Simulation summary

hexagonal Ba3Mn2HfO9 (space group #194) by r2SCAN+U shifted to the HSE06 gap -> direct absorption edge (α = 1 μm⁻¹) 4.06 eV, calculated excess of the optical onset over the energy gap 0.13 eV, direct absorption edge (α = 10 μm⁻¹) 4.18 eV, absorption coefficient at 589 nm from direct transitions 0.00 per μm, ideal solar conversion efficiency of a 0.5 micron thick PV cell without phonon-assisted absorption 0.0 %
C4H7ONICl (space group P-1) by r2SCAN+rVV10 shifted to the HSE06 gap -> direct absorption edge (α = 1 μm⁻¹) 3.92 eV, calculated excess of the optical onset over the energy gap 0.03 eV, direct absorption edge (α = 10 μm⁻¹) 5.24 eV, absorption coefficient at 589 nm from direct transitions 0.00 per μm, ideal solar conversion efficiency of a 0.5 micron thick PV cell without phonon-assisted absorption 0.1 %
rhombohedral Tl2SrCaCl6 (space group #146) by r2SCAN+rVV10 shifted to the HSE06 gap -> direct absorption edge (α = 1 μm⁻¹) 5.48 eV, calculated excess of the optical onset over the energy gap 0.08 eV, direct absorption edge (α = 10 μm⁻¹) 5.54 eV, absorption coefficient at 589 nm from direct transitions 0.00 per μm, ideal solar conversion efficiency of a 0.5 micron thick PV cell without phonon-assisted absorption 0.0 %
Cs2KRh(CN)6 (space group P21/c) by r2SCAN shifted to the HSE06 gap -> direct absorption edge (α = 1 μm⁻¹) 7.21 eV, calculated excess of the optical onset over the energy gap 0.05 eV, direct absorption edge (α = 10 μm⁻¹) 7.85 eV, absorption coefficient at 589 nm from direct transitions 0.00 per μm, ideal solar conversion efficiency of a 0.5 micron thick PV cell without phonon-assisted absorption 0.0 %
RbCeIn2Cl6 (space group R3) by r2SCAN+U shifted to the HSE06 gap -> direct absorption edge (α = 1 μm⁻¹) 5.24 eV, calculated excess of the optical onset over the energy gap 0.84 eV, direct absorption edge (α = 10 μm⁻¹) 6.53 eV, absorption coefficient at 589 nm from direct transitions 0.00 per μm, ideal solar conversion efficiency of a 0.5 micron thick PV cell without phonon-assisted absorption 0.0 %
monoclinic Ba3In2Se6 (space group #15) by r2SCAN+rVV10 shifted to the HSE06 gap -> direct absorption edge (α = 1 μm⁻¹) 2.93 eV, calculated excess of the optical onset over the energy gap 0.14 eV, direct absorption edge (α = 10 μm⁻¹) 3.34 eV, absorption coefficient at 589 nm from direct transitions 0.00 per μm, ideal solar conversion efficiency of a 0.5 micron thick PV cell without phonon-assisted absorption 5.7 %
triclinic C12H44N4O16P4 (space group #2) by r2SCAN+rVV10 shifted to the HSE06 gap -> direct absorption edge (α = 1 μm⁻¹) 8.08 eV, calculated excess of the optical onset over the energy gap 0.33 eV, direct absorption edge (α = 10 μm⁻¹) 8.89 eV, absorption coefficient at 589 nm from direct transitions 0.00 per μm, ideal solar conversion efficiency of a 0.5 micron thick PV cell without phonon-assisted absorption 0.0 %
rhombohedral K2PtTe3O12 (space group #166) by r2SCAN shifted to the HSE06 gap -> direct absorption edge (α = 1 μm⁻¹) 3.41 eV, calculated excess of the optical onset over the energy gap 0.59 eV, direct absorption edge (α = 10 μm⁻¹) 4.17 eV, absorption coefficient at 589 nm from direct transitions 0.00 per μm, ideal solar conversion efficiency of a 0.5 micron thick PV cell without phonon-assisted absorption 2.0 %
monoclinic C10H6Cd2Cl4CuN4O4 (space group #15) by r2SCAN+rVV10 shifted to the HSE06 gap -> direct absorption edge (α = 1 μm⁻¹) 3.54 eV, calculated excess of the optical onset over the energy gap 0.26 eV, direct absorption edge (α = 10 μm⁻¹) 4.91 eV, absorption coefficient at 589 nm from direct transitions 0.00 per μm, ideal solar conversion efficiency of a 0.5 micron thick PV cell without phonon-assisted absorption 0.9 %
monoclinic Ca4FeGa3O10 (space group #14) by r2SCAN+U shifted to the HSE06 gap -> direct absorption edge (α = 1 μm⁻¹) 3.73 eV, calculated excess of the optical onset over the energy gap 0.05 eV, direct absorption edge (α = 10 μm⁻¹) 4.68 eV, absorption coefficient at 589 nm from direct transitions 0.00 per μm, ideal solar conversion efficiency of a 0.5 micron thick PV cell without phonon-assisted absorption 0.3 %
Cs3PO3F2 (space group Fmm2) by r2SCAN shifted to the HSE06 gap -> direct absorption edge (α = 1 μm⁻¹) 7.44 eV, calculated excess of the optical onset over the energy gap 1.17 eV, direct absorption edge (α = 10 μm⁻¹) 8.11 eV, absorption coefficient at 589 nm from direct transitions 0.00 per μm, ideal solar conversion efficiency of a 0.5 micron thick PV cell without phonon-assisted absorption 0.0 %
triclinic C15H12F2N4O (space group #2) by r2SCAN+rVV10 shifted to the HSE06 gap -> direct absorption edge (α = 1 μm⁻¹) 3.53 eV, calculated excess of the optical onset over the energy gap 0.04 eV, direct absorption edge (α = 10 μm⁻¹) 3.54 eV, absorption coefficient at 589 nm from direct transitions 0.00 per μm, ideal solar conversion efficiency of a 0.5 micron thick PV cell without phonon-assisted absorption 1.2 %